Calculated properties

NbSi2 (P6222), Li migration by the vacancy mechanism, on Si's site, paired with a vacancy of Si by DFT (r2SCAN) => Bader charge of Li in the lowest-energy configuration 0.83 e, Li magnetic moment in the lowest-energy configuration 0 μ_B, ground-state relaxation volume 1.1 Å3, shortest Li-Si distance in the lowest-energy state 2.65 Å, shortest Li-Nb distance in the lowest-energy state 2.66 Å